Formula; System; Theory; Remark; Result
hydrogenated a-SiCN containing 21 atom % H (Si₄₆N₃₂C₂₆H₂₈ supercell); reaction Si-N + HCl → Si-Cl + H-N of one molecule with one Si-N bond, at one 1.71 Å bond picked for a low transition state and as typical, with the attacked Si bonded to 1 H and 3 N, and the leaving N to 1 H and 2 Si at angles of 92° and 131° to the bond; r²SCAN+rVV10; "this method missed its lab check on reaction energies; the glass is a bond-switching model; this glass's gap and easiest reactions may be those of defects; the attacked bond doesn't fully break"; energy of reaction from the separated gas molecule and glass, negative when energetically favored -1.19 eV
decomposition of adsorbed CH₃CH₂CHC to adsorbed CH₃CHCHC and adsorbed H on silicon-terminated HfSi(210) (indexed with b < c < a); -; optB88-vdW//rev-vdW-DF2; not checked against measurements; reaction energy for separately adsorbed reactants and products 0.04 eV
reaction NiCpN* → NiN* + (Cp)* on Al-terminated NiAl(100); -; RPBE//rev-vdW-DF2; this method puts whole depositions too far uphill; reaction energy for separately adsorbed reactants and products -0.44 eV
the reaction CH3CH* → CH3* + CH* on Rh(100); -; RPBE//rev-vdW-DF2; not checked against measurements; reaction energy for separately adsorbed reactants and products -0.34 eV
amorphous GaF3; ligand transfer F* + Hacac → acac* + HF, which hands acac to a top Ga atom (originally bonded to 5 F), 1.39 nm² cell; RPBE//r²SCAN+rVV10; "not checked against measurements; one site of one small amorphous model; other bonds change too"; final-state energy before desorption, relative to the separated reactants -0.09 eV
elementary step Mo(NH₃)Br* → Mo(HBr)(NH₂)* on β-Mo₂N(001) with Mo/N termination; -; rev-vdW-DF2; this method puts whole depositions too far uphill; reaction energy for separately adsorbed reactants and products 1.55 eV
reaction Al(CH3)2(Cp)* → Al(CH3)(Cp)* + CH3* on Al-terminated Ni2Al3(10-11); -; r²SCAN+rVV10//rev-vdW-DF2; "this method puts whole depositions too far uphill; an adsorbate's ring lies on the surface, and has nearly left its metal"; reaction energy for separately adsorbed reactants and products -0.22 eV
amorphous phase of In₂O₃; reaction In-O + NH3 → In-NH2 + H-O of one molecule with one In-O bond, single 2.21 Å bond chosen for low ETS, 5 O around the attacked In and 4 In around the leaving O, whose other bonds make 86°, 94° and 146° with this one; PBE0-D3(BJ) on r²SCAN+rVV10 geometries; "the same calculation in r2SCAN+rVV10 missed its lab check on reaction energies; a learned potential made the glass; other bonds change too; the search is unsure in glasses with a metal; counted from a lower form of the glass"; energy of reaction from the separated gas molecule and glass, negative when energetically favored 0.35 eV
hydroxylated α-Al₂O₃(0001) surface (15.3 bridging OH/nm²); etch step *Al + *OH + HF(g) + HF(g) → *Al-F + HF(g) + H2O(g) (HF turning OH into H2O, with a second HF as the proton's relay), 1.37 nm^2 surface supercell; ωB97M-V//r²SCAN+rVV10; not checked against measurements; energy of the separated products relative to the separated reactants, at the most favourable site found -0.69 eV
amorphous phase of MgSiO₃; reaction Si-O + HCl → Si-Cl + H-O of one molecule with one Si-O bond, typical-bond average, N = 3; r²SCAN on r²SCAN+rVV10 geometries; "the same calculation in r2SCAN+rVV10 missed its lab check on reaction energies; a learned potential made the glass; the search is unsure in glasses with a metal; many such bonds gave no path"; energy of reaction from the separated gas molecule and glass, negative when energetically favored 1.46 eV
the reaction Al(CH3)3I* → Al(CH3)3* + I* on Al/Cu-terminated θ-CuAl2(101); -; r²SCAN+rVV10//rev-vdW-DF2; this method puts whole depositions too far uphill; reaction energy for separately adsorbed reactants and products -0.55 eV
Ru(10-10) with 1.1 Cl per nm² on its terrace; etch step *RuO2 + *Cl → RuO2Cl(g) (the Ru is an adatom, and takes Cl from the terrace), 0.92 nm² cell; RPBE//r²SCAN+rVV10; "not checked against measurements; its electronic state is in doubt; r2SCAN+rVV10's magnetism here may be an artefact; the open-shell product is less sure"; "ΔE_rxn (to separated products) 5.20 eV; desorption energy of the volatile product 4.68 eV"